DFT results

(112̄0) trigonal BaCu₂Se₂ surface (P3̄m1, #164), 4.2 Å thick
functional: MS-B86bl
ionization energy: 3.1 eV

corundum-type In2O3 (R-3c), (0001) surface, 9.7 Å film
functional: DFT (r2SCAN)
ionization energy: 6.5 eV
experiment: In2O3 (Ia-3): ionisation energy 8.15 eV